Calculated properties

Q: What does PET-OMAD-S (machine-learned potential) give for Ga3Al2BAs6 (space group Cm, #8)?
A: The mean atomic volume is 21.1 Å^3/atom.

Task: estimate the r²SCAN+rVV10 result for the ScNbSi (100) surface (space group P4/nmm, #129) (film 5.8 angstroms in thickness) (remark: doubtful: it includes the strain energy of another functional's geometry).
Answer: surface energy γ 2.25 J m-2

Task: estimate the r²SCAN+D3(BJ)+SOC result for the Ga_Ge defect in TiIrGe (space group P-6m2, #187) (substituted fraction x = 1/12).
Answer: ΔE_sub -0.01 eV

Task: estimate the PBEsol result for ZrFeOs2B2 (space group Cmmm) (remark: doubtful: the cell and its end members may not have kept one structure).
Answer: formation energy referenced to the P6/mmm phases of ZrFe3B2 and ZrOs3B2 -9.403 meV/atom

Task: estimate the r²SCAN+SOC result for Au substituting for Pd (12-fold site) in ZrPd7As2 (space group Fmmm) (1 in 21).
Answer: DOS near EF (about ±0.4 eV) 0.437 states/eV per atom

Q: What does r2SCAN give for the ScNb2Si2 (100) surface (space group P4/mbm, #127) (film 6.9 angstroms in thickness)?
A: The electron work function is 3.87 eV.

Task: estimate the rev-vdW-DF2 result for the YPd2Sn2 (100) surface (space group P4/nmm, #129) (film 4.4 angstroms in thickness).
Answer: electron work function 4.22 eV

Q: What does r2SCAN give for the neutral O_i defect in Ba6Os2N6O (space group R-3, #148) (calculated in a cell of 30 atoms)?
A: The max. displacement of host atoms is 0.148 Å.